According to HISS, a stack of pseudomorphic Si on Si0.75Ge0.25(001) (the stack's interface 2) (remark: not checked against measurements) has a conduction band offset (CBM of Si less that of Si0.75Ge0.25) of -0.19 eV. According to ωB97M-V//ωB97X-D3(BJ), gaseous SnMe3(Me-amd) (name: (N,N'-dimethylacetamidinato)trimethyltin) (remark: not checked against measurements; the ion is at best metastable) has an EA (adiabatic, to the rearranged anion) of -0.42 eV and an anion VDE (rearranged anion structure) of 1.56 eV. According to LAK on r2SCAN geometries, an O atom (bonded to 3 In and 1 Ga; 3.97 Å from the defect) at interstitial H (charge -1; as a hydroxyl; nearest metals Ga at 2.5 Å, In at 2.7 Å, Ga at 2.8 Å, In at 3.1 Å and Ga at 3.3 Å) in amorphous In-Ga-O with In:Ga = 1:1 (remark: such values missed their lab check; a learned potential made the glass; it may ionize in a larger cell; metals trap two of the electrons, and in HSE06 such forms are almost never as stable as charge +1; includes a lasting rearrangement of the glass; the sign means little, as η is near 1) has a nuclear quadrupole coupling constant C_Q of ¹⁷O of -2.88 MHz. At the transition-state theory on rev-vdW-DF2//r2SCAN+rVV10 level, H2O adsorbed on a full inhibitor layer of hexamethyldisilazane (bound by SiMe3(NHSiMe3) + H* → SiC3H9* + SiC3H11N; 2.5 per nm²) on non-crystalline HfO$_{2}$ with 6.7 surface OH groups per square nanometer (1.19 nm² supercell, gas pressure 10 Pa) (remark: r2SCAN+rVV10 missed its lab check on layers' densities and losses; one patch of a glass that a learned potential made) shows a log10 of the equilibrium site occupancy (fraction of sites) by the intact molecule at 250 °C, neglecting reactions of -4.6. According to ωB97M-V/SMD//B3LYP-D4, the aqueous oxidation of the Si-Si bond of Si(SiH3)F2-SiH3 (a cluster model of silicon) by H2O2 with F⁻ (3 extra explicit H2O, preassociated etchant at 1 mol/L, multistep oxidation) (remark: this method missed its lab check) has a gas-phase electronic energy term in the Gibbs free energy barrier ΔG‡ at 25 °C of 78.1 kJ/mol, a continuum solvation component of the Gibbs free energy barrier at 25 °C of -14.3 kJ/mol, a ZPE part of the Gibbs barrier (25 °C) of -11.7 kJ/mol, a thermal enthalpy term in the activation free energy at 25 °C of -2.2 kJ/mol and an entropy term (-TΔS) of the free energy barrier at 25 °C of 4.5 kJ/mol. According to B2GP-PLYP-D3(BJ)//ωB97X-D3(BJ), the gas-phase dissociative electron attachment e⁻ + ZnEt2(NCMe) → ZnEt(NCMe)⁻ (as loosely held pieces) + C2H5 (NCMe: acetonitrile) (remark: not checked against measurements) has a thermochemical reaction threshold ΔE(0 K) of 1.82 eV. According to transition-state theory on ωB97M-V//PBE0-D3(BJ), the gas-phase reaction RuI3 + NH3 → RuI2(NH2) + HI (remark: not checked against measurements; the products need a change of spin; the barrier from the reactants' complex may be much higher) has a log10 of the effective first-order rate constant in s⁻¹ for 100 Pa of coreactant at 200 °C of -5.3, a log10 of the effective first-order rate constant in s⁻¹ for 100 Pa of coreactant at 300 °C of -3.8 and a log10 of the effective first-order rate constant in s⁻¹ for 100 Pa of coreactant at 400 °C of -2.7. At the ωB97M-V//ωB97X-D3(BJ) level, the MoF$_{5}$⁺ + H dissociation channel of the isolated, rearranged MoHF$_{5}$⁺ ion (remark: not checked against measurements) shows an energy of dissociation at 0 K of 3.41 eV. According to ωB97M-V without VV10//ωB97X-D3(BJ), gaseous Fe(CO)3(NH3) (name: amminetricarbonyliron) (remark: not checked against measurements) has a mean electronic polarisability at zero frequency of 13.7 Å^3. At the r2SCAN+rVV10 level, one Fe atom on free-standing monolayer graphene with a single-hexagon pore of six missing atoms (as adsorbed) shows a Q$_{B}$(Fe) of 1.01 e, a Hirshfeld-partitioned spin magnetization on Fe of 3.04 Bohr magnetons, a total spin magnetic moment of 2 Bohr magnetons and a distance of closest approach between Fe and C atoms of 1.91 angstrom. At the DFT-HSE06 level, an oxygen interstitial neighboring an interstitial hydrogen atom ($\mathrm{O_{i}}$–$\mathrm{H_{i}}$) in monoclinic zirconium oxide (P2$_{1}$/c) (charge-state-specific ground-state geometry) (remark: the pair may not be bound; not checked against measurements) shows a defect relaxation volume in charge state -3 at E$_{F}$ = E$_{VBM}$ of 6.7 Å^3, a relaxation volume in charge state -3 with the Fermi level at the conduction band minimum of 8.4 Å^3, a change in formation energy per unit tensile biaxial strain in the (001) plane for charge state -3 with the Fermi level at the valence band maximum of -146 meV/% and a strain derivative of the defect formation energy under uniaxial tension along [100], charge state -3, Fermi level at the VBM of -102 meV/%. According to LAK on r2SCAN geometries, an In atom (bonded to 5 O; to 6 O without the defect; 2.34 Å from the defect) at an O vacancy (charge 0; the missing O was bonded to 1 In, 1 Ga and 2 Zn; nearest metals Ga at 1.5 Å, Zn at 1.7 Å, In at 2.3 Å, Zn at 2.6 Å and Zn at 3.3 Å) in InGaZnO$_{4}$ (amorphous) (remark: such values missed their lab check, which had only other elements; a learned potential made the glass) has a ¹¹⁵In nuclear quadrupole coupling constant (C_Q) of 184 MHz. At the r2SCAN+rVV10 level, perovskite-phase SrTiO$_{3}$ with Ba occupying 4 of the Sr sites in 8 formula units (one quasi-random cell, (001) film at -3% biaxial strain, space group P42mc) (remark: not checked against measurements; for one orientation of the dopants) shows a mean bond distance around Sr of 2.706 angstrom, a min. Sr bond length of 2.599 angstrom, an effective co-ordination number of strontium of 10.6, a largest strontium shift from the ideal position of 0.26 angstrom, a mean bond distance around Ba of 2.801 angstrom and a min. Ba bond length of 2.721 angstrom. According to CCSD(T)//PBE0-D3(BJ), the gas-phase reaction NbCl5(thf) → NbCl5 + THF (thf: tetrahydrofuran) (remark: not checked against measurements) has a bond dissociation energy at 298 K (as an enthalpy) of 99.2 kJ/mol. At the binary-encounter-Bethe (BEB) theory on Hartree-Fock orbitals with an ωB97M-V threshold level, gaseous LaCl2(OiPr) (name: dichloro(isopropoxo)lanthanum) (remark: not checked against measurements; Hartree-Fock's electronic state may differ from DFT's) shows a Maxwellian EII rate coefficient at kT_e = 2 eV of 3.9e-16 m³/s, a Maxwellian EII rate coefficient at kT_e = 3 eV of 3.6e-15 m³/s, a Maxwellian EII rate coefficient at kT_e = 5 eV of 2.6e-14 m³/s and a Maxwellian EII rate coefficient at kT_e = 10 eV of 1.4e-13 m³/s. According to r2SCAN+rVV10, a shorted capacitor of polar (Pca21) Hf0.5Zr0.5O2 (001) between W(110) electrodes (8 cation planes thick, ordered alloy, bcc W strained to fit the film, abrupt single-domain model, polarization counted from cubic fluorite, with La in place of all the outermost cations and 1/2 O removed for each outermost cation at its top interface, polarized away from the top interface) (remark: the same calculation in HSE06 missed its lab check) has a φ$_{Bn}$ at the interface where P points from the electrode into the film of 2.28 eV, an n-type SBH (polarization into the interface) of 1.93 eV, a hole Schottky barrier height with polarization pointing away from the interface of 2.33 eV and a φ$_{Bp}$ at the interface where P points from the film into the electrode of 2.68 eV. According to ωB97M-V//ωB97X-D3(BJ), gaseous Ti(CH2SiMe3)Cl3 (name: trichloro(trimethylsilylmethyl)titanium) has a Ti 3d character of the excess-electron orbital in the relaxed anion of 79 %, a Cl 3p character of the excess-electron orbital in the relaxed anion of 13 %, a fraction of the excess-electron orbital not spanned by the occupied free-atom shells at the anion equilibrium geometry of 7 % and an RMS radius of the excess-electron orbital in the relaxed anion of 1.3 angstrom. At the r2SCAN+SOC + Boltzmann transport with a constant mean free path level, CdI2-type palladium ditelluride (relaxed using the r2SCAN functional) (remark: the same calculation in r2SCAN missed its lab check; without dispersion, so weakly bound layers or chains may lie too far apart) shows an ordinary R$_{H}$ at 295 K (H ∥ a, low-field limit, negative if electron-like) of -4.80 ×10⁻¹⁰ m³/C, a low-field ordinary Hall coefficient R$_{H}$ at 295 K for B ∥ c of -4.82 ×10⁻¹⁰ m³/C and a low-field ordinary Hall constant at 295 K, averaged over field directions (positive if hole-like) of -4.81 ×10⁻¹⁰ m³/C. At the optB88-vdW//rev-vdW-DF2 level, the reaction CH2N* → HCN* + H* on Si-terminated ZrSi2(021) (axes c < a < b) (remark: the same calculation in rev-vdW-DF2 missed its lab check) shows a forward activation barrier from the adsorbed reactant of 1.18 eV. According to DFT (LDA), perovskite LaScO3 ((111) film at -2% biaxial strain, space group P21/c) (remark: not checked against measurements) has a deformation energy vs. the unstressed lattice of 41.2 meV per formula unit and a mean biaxial stress (negative if compressive) of -6.0 GPa. According to ωB97M-V//ωB97X-D3(BJ), gaseous MoCl5(OMe2) (name: pentachloro(dimethyl ether)molybdenum) has an E(cation, optimized) − E(cation, neutral geometry) of -0.20 eV and an energy of the relaxed anion relative to the anion at the neutral geometry of -0.32 eV. According to r2SCAN+rVV10, h-BN-like Al$_{0.75}$Sc$_{0.25}$N with 8.33% Y substitution on the cation sublattice, layers constrained to be planar (epitaxial constraint: wurtzite-phase (0001), biaxial strain -1%, single quasirandom configuration, Al$_{32}$Sc$_{12}$Y$_{4}$N$_{48}$) has an ECN(Al) of 3.3, a mean bond length around Al of 1.833 angstrom, an ECN(Y) of 4.3, a mean bond length around Y of 2.147 angstrom, an ECN(Sc) of 4.1 and a mean bond length around Sc of 2.028 angstrom. At the DFT-PBEsol level, the band of the antisymmetric deformation of SiH3 bonded to Sn (2 modes per cell) at the reacting site after the step SiH4(g) → SiH3* + H* (at the two atoms of one dimer (bare Si and bare Sn)) on clean Si(001)-2×1 (2.4 nm² cell) (remark: the product may have lower forms) shows an intensity-weighted average harmonic wavenumber of 888 cm-1. At the HSE06 on r2SCAN geometries level, a Ga atom (neighbours O at 1.84, 1.85, 1.87 and 1.88 Å; nearest metal In at 3.00 Å; 2.71 Å from the defect) at interstitial H (charge 0; as H on metal; nearest metals In at 2.2 Å, Ga at 2.7 Å, Ga at 2.9 Å, Zn at 3.0 Å and Zn at 3.0 Å) in amorphous oxide with a metal composition of In:Ga:Zn = 1:3:2 (remark: a learned potential made the glass; this form is never the stable one in HSE06) shows a local s spin magnetization inside the PAW sphere of -0.001 electrons, an on-site p spin magnetisation within the PAW radius of -0.002 electrons and a net spin of d character in the atom's projector augmented-wave sphere of 0.000 electrons. At the RPBE//rev-vdW-DF2 level, Ru(0001) with adsorbed RuH(PF$_{2}$)$_{2}$(PF$_{3}$) (remark: the same calculation in rev-vdW-DF2 missed its lab check) shows a formation energy ΔE$_{f}$ with respect to solid ruthenium and gaseous HF, PH$_{3}$ and H$_{2}$ of -5.60 eV. According to transition-state theory on r2SCAN+rVV10 (no better than guessing on published processes), the initial uptake of MoOCl4 after the inhibitor acetic acid (100 Pa; a full layer wherever it stays) on clean TiN(100) versus amorphous SiO$_{2}$ with a surface OH density of 4.1 per nm² (precursor partial pressure 10 Pa) (remark: this method missed its lab check on sticking probabilities; first steps on ideal surfaces, not a film's selectivity; one patch of a glass that a learned potential made; the limits are for a further step that takes 1 s or no time; the slab has a lower form; this approach missed its lab check on selectivity; uptake on TiN(100) is rough) has a lower bound of log10 of the TiN(100)-to-SiO$_{2}$ uptake-rate ratio at 250 °C of 12.1 and an upper limit of the common logarithm of the ratio of the uptake rate on the (100) surface of TiN to that on SiO$_{2}$ at 250 °C of 19.4. According to RPBE, interstitial N at the Σ11 (113)[1$\bar{1}$0] symmetric tilt grain boundary in fluorite NiSi$_{2}$ (0.72 nm² per solute atom) (remark: not checked against measurements) has a Rice-Wang change in cleavage work per impurity atom (negative when embrittling), impurity at its minimum-energy site on either cleaved surface of -0.68 eV. According to DFT-HSE06, near-interface oxygen vacancy in a-HfO$_{2}$/a-InGa$_{3}$Zn$_{2}$O$_{8}$ (d = 6.3 Å from interface 1 into a-InGa$_{3}$Zn$_{2}$O$_{8}$, first shell 2 Ga / 1 In) (remark: one site in one model; a metastable level; this method missed its lab check) has a thermodynamic charge-state transition energy (+1/0) measured from the valence band top of amorphous InGa$_{3}$Zn$_{2}$O$_{8}$ of 1.34 eV, an E$_{CBM}$(a-InGa$_{3}$Zn$_{2}$O$_{8}$) − ε(+1/0) of 1.52 eV, a thermodynamic charge-state transition energy (+1/0) measured from the valence band top of amorphous HfO$_{2}$ of 0.96 eV and an E$_{CBM}$(a-HfO$_{2}$) − ε(+1/0) of 4.59 eV. At the r2SCAN+rVV10 level, a surface Mo atom (bonded to H and 10 Mo, and to C and Si of the adsorbate; 0.1 Å above the adsorbate-free surface's top heavy atom; one of 2 alike) beside the adsorbed product of the step SiMe3(NMe2) → SiMe3* + NMe2* on bare (110)-oriented molybdenum surface (surface coverage 0.89 nm⁻²) (remark: the product may have lower forms) shows a r(Mo-H) of 2.13 angstrom, a min. Mo-Mo bond distance of 2.72 angstrom, a d$_{max}$(Mo–Mo) of 3.18 angstrom, a bond length between surface Mo and adsorbate C of 2.65 angstrom and a bond length between surface Mo and adsorbate Si of 2.77 angstrom. According to TASK, V_O + 2 H near the a-HfO$_{2}$/a-In$_{2}$O$_{3}$ interface (2.4 Å deep in a-In$_{2}$O$_{3}$, measured from interface 1) (remark: one site in one model; the glass itself may hold the carrier; the passivant doesn't stay bonded at the defect; a nearby site is lower; a lower state of another sort isn't counted; the same calculation in HSE06 missed its lab check) has a thermodynamic charge-state transition energy (+4/+2) measured from the valence band top of amorphous In$_{2}$O$_{3}$ of 1.53 eV. According to B2GP-PLYP-D3(BJ)//ωB97X-D3(BJ), dissociative electron attachment to gas-phase AlH(OH)$_{2}$ forming OH⁻ and AlH(OH) (remark: not checked against measurements) has a thermochemical reaction threshold ΔE(0 K) of 3.78 eV. At the optB86b-vdW on r2SCAN geometries level, Na migration by the vacancy mechanism in NiAl (Pm-3m) (on Ni's site, paired with a vacancy of Ni) (remark: the same calculation in r2SCAN missed its lab check; an upper bound) shows an activation energy of diffusion at a fixed vacancy concentration of 2.46 eV.